DFT results

Y-doped wurtzite Al$_{0.67}$Sc$_{0.33}$N with Y on 8.33% of cation sites, (0001) film at +2% biaxial strain, one quasi-random Al28Sc16Y4N48 cell | DFT-LDA (remark: not checked against measurements) | lattice constant a: 3.376 Å | lattice constant c: 4.757 Å
rutile-type TiO$_{2}$ with 2 substitutional Sc on the Ti sublattice and 1 vacancy on the O sublattice per 8-formula-unit cell, lowest arrangement found, (110) film clamped to the lattice of IrO2, space group Imm2 | r²SCAN+rVV10 (remark: not checked against measurements; for one orientation of the dopants) | mean bond length of Ti: 1.899 Å | shortest bond of Ti: 1.766 Å | effective coordination number of Ti: 4.9 | largest displacement of Ti from its ideal site: 0.41 Å | mean bond length of Sc: 2.108 Å | shortest bond of Sc: 2.085 Å
cubic ordered In$_{0.75}$Al$_{0.25}$As in P$\bar{4}$3m, No. 215, substitutional Sn on the Al site, an ordered alloy | DD-RSH-CAM + a hydrogenic model with r²SCAN's band mass (remark: spin-orbit coupling matters here, and is left out; this method missed its lab check) | transition level above valence band (+1/0): 1.15 eV | transition level below conduction band (+1/0): 0.00 eV
amorphous SiBCN with 8% H (modelled as Si28B24N54C8H10), reaction Si-C + HBr → Si-Br + H-C of one molecule with one Si-C bond, at one 1.77 Å bond picked for a low product, with the attacked Si bonded to 2 N and 1 C, and the leaving C to 1 B and 2 Si at angles of 110° and 117° to the bond | PBE0-D3(BJ) on r²SCAN+rVV10 geometries (remark: the same calculation in r2SCAN+rVV10 missed its lab check on reaction energies; the glass is a bond-switching model; other bonds change too; this glass's gap and easiest reactions may be those of defects; the molecule splits at another bond first; the attacked bond doesn't fully break) | reaction energy (from the free gas and the empty glass, negative if favourable): -2.86 eV